Calculated properties

compound; case; method; remark; decadic logarithm of the uptake rate ratio r(Cu(111))/r(TiO2) at 150 °C
bare copper(111) versus amorphous TiO2, OH coverage 4.1 nm⁻²; initial uptake of tetrakis(tert-butoxo)hafnium with no inhibitor, partial pressure of the precursor: 10 Pa; transition-state theory on optB88-vdW//r2SCAN+rVV10 (no better than guessing on published processes); "r2SCAN+rVV10 missed its lab check on sticking probabilities; first steps on ideal surfaces, not a film's selectivity; one patch of a glass that a learned potential made; this approach missed its lab check on selectivity; uptake on TiO2 may be too high"; -0.5